Simulation summary

According to AM05, TiN has a density of states within about 0.4 eV of the Fermi level of 0.406 states/eV per atom.